formula & symmetry & case & method & remark & net p spin on the atom (in its PAW sphere) [electrons] \\
\hline
monoclinic zirconium oxide & - & Ge–Y defect pair (Ge_{Zr}–Y_{Zr}), charge 0, spin 1/2, about C1 symmetry, nucleus: O with 3 Zr at 2.12 to 2.18 Å and 1 O at 2.20 Å, with the most spin & HSE06 hybrid DFT & a lower, rearranged state exists & 0.451 \\
wurtzite gallium mononitride & - & Cd–Cd defect pair (Cd_{Ga}–Cd_{Ga}), charge +1, spin 3/2, about C1 symmetry, nucleus: N with 2 Ga at 1.90 to 1.91 Å and 2 Cd at 2.14 to 2.17 Å, with the most spin & HSE06 hybrid DFT & - & 0.391 \\
cubic yttrium(III) oxide & - & Al–vacancy defect pair (Al_{Y}–Vac_{O}), charge +1, spin 1/2, on the Y site with 6 O at a mean 2.28 Å, about C1 symmetry, nucleus: O with 1 Al at 1.88 Å and 3 Y at 2.39 to 2.55 Å, 4.38 Å from the atom with the most spin & HSE06 hybrid DFT & - & 0.007 \\
α-quartz silicon(IV) oxide & P3221, trigonal & Ga–Ge defect pair (Ga_{Si}–Ge_{Si}), charge +1, spin 1, about C1 symmetry, nucleus: O with 1 Si at 1.70 Å and 1 Ga at 1.90 Å, 2.84 Å from the atom with the most spin & HSE06 hybrid DFT & - & 0.638 \\
monoclinic hafnium dioxide & P21/c, monoclinic & Sr–vacancy defect pair (Sr_{Hf}–Vac_{O}), charge +1, spin 1/2, on the O site with 3 Hf at a mean 2.08 Å, about C1 symmetry, nucleus: O with 3 Hf at 2.04 to 2.20 Å, 2.97 Å from the atom with the most spin & HSE06 hybrid DFT & this charge is never the stable one & 0.017 \\
sapphire (aluminium oxide) & - & interstitial Rh atom (Rh_{i}), charge +2, spin 1/2, about Ci symmetry, nucleus: O with 4 Al at 1.90 to 2.10 Å and 1 Rh at 2.01 Å, 2.01 Å from the atom with the most spin, mean of 4 alike & HSE06 hybrid DFT & - & 0.007 \\
rutile germanium oxide & - & Tc substitutional on Ge (Tc_{Ge}), charge -1, spin 1, about D2h symmetry, nucleus: O with 2 Ge at 1.84 Å and 1 Tc at 2.00 Å, 2.0 Å from the atom with the most spin, mean of 2 alike & HSE06 hybrid DFT & - & 0.020 \\